Calculated properties

Within PET-MAD-S 1.6 (machine-learned potential), Sn₅CdTe₅Se in Cm (remark: doubtful: the cells may differ in a second way, such as a distortion that only some of them made, so their differences needn't come from the stated change) is found to have a mixing energy relative to Sn₅CdSe₆ and Sn₅CdTe₆ in the C2/m structure of 1.628 meV/atom.